{"formula": "LaYAl2O6", "sg": "I-42m", "case": "at 3 gigapascals", "xc": "DFT (PBEsol)", "unit-cell parameter a [Å]": 5.230, "lattice parameter c [Å]": 7.510, "density ρ [g cm⁻³]": 6.107, "mean nearest-neighbour (NN) spacing [Å]": 1.984, "d_min(Al–first shell) [Å]": 1.877, "maximum distance from Al to its first-shell neighbors [Å]": 1.888}
{"formula": "Li5AgCl6", "sg": "C2/m", "xc": "DFT-LDA", "hole effective mass (harmonic mean over directions) [m_e]": 1.596}
{"formula": "Ru3PtRh2", "sg": "P3m1", "case": "-3% (0001) biaxial strain, out-of-plane dimension fixed", "xc": "DFT (PBE)", "density of states at the Fermi level [states/eV per atom]": 1.067}
{"formula": "V4Mn3AgO12", "sg": "C2/m", "xc": "r2SCAN meta-GGA", "maximum local spin moment [μB]": 3.980}
{"formula": "MgSnO2", "sg": "P4mm", "xc": "rev-vdW-DF2", "mean atomic volume [Å^3/atom]": 18.0}
{"formula": "RuCo2PdSi8", "sg": "Pmmm", "case": "at 12 gigapascals", "xc": "DFT (PBEsol)", "DOS within ~0.4 eV of E_F [states/eV per atom]": 0.283}
{"formula": "CsAuCuCl3", "sg": "Ama2", "case": "+1.6% [100] uniaxial strain", "xc": "DFT (PBE)", "mean atomic volume [Å^3/atom]": 32.3}
{"formula": "Cu3Se2Te", "sg": "P3m1", "case": "under biaxial strain of +2% in the (0001) plane", "xc": "PET-OMat-S (machine-learned potential)", "strain-induced change in total energy [meV per atom]": 5.942, "⟨σ_∥⟩ (tension positive) [GPa]": 2.167}
{"formula": "L12 TaCo3", "sg": "Pm-3m", "case": "+3% biaxial strain in the (111) plane", "xc": "DFT (PBEsol)", "DOS within ~0.2 eV of E_F [states/eV per atom]": 1.101, "mean Fermi velocity ⟨v_F⟩ [10⁵ m/s]": 2.331, "⟨σ_∥⟩ (tension positive) [GPa]": 15.00}
{"formula": "ScGaB2N4", "sg": "P-42m", "case": "+1.6% [110] uniaxial strain", "xc": "DFT (PBE)", "hole effective mass (harmonic mean over directions) [m_e]": 1.262}
{"formula": "rock-salt barium monosulfide", "case": "under biaxial strain of +0.5% in the (001) plane", "xc": "HSE06@PBE", "computed smallest valence-to-conduction band gap at the same k-point [eV]": 3.188, "experimental value": "unstrained BaS (NaCl structure, Fm-3m): smallest direct gap = 3.94 eV (2 K, at X)"}
{"formula": "HfVO4", "sg": "Pmc2_1", "case": "+1% [001] uniaxial strain", "xc": "HSE03", "maximum local spin moment [μB]": 1.034}
{"formula": "BaMnSn2", "sg": "I4/mmm", "xc": "r2SCAN meta-GGA", "mean atomic volume [Å^3/atom]": 31.5}
{"formula": "MnFeNi6", "sg": "Cmmm", "xc": "RPBE", "DOS within ~0.4 eV of E_F [states/eV per atom]": 0.759, "spin polarization near the Fermi level [%]": -26.02, "maximum local spin moment [μB]": 3.356}
{"formula": "Ru4Co", "sg": "P-3m1", "case": "lattice fixed to that of Ru4Ir", "xc": "LDA (VWN)", "net magnetization [Bohr magnetons per atom]": 0.30}
{"formula": "LiBeAs", "sg": "P4/nmm", "case": "+2% [100] uniaxial strain", "xc": "GW (G0W0@PBE)", "computed smallest valence-to-conduction band gap at the same k-point [eV]": 1.825}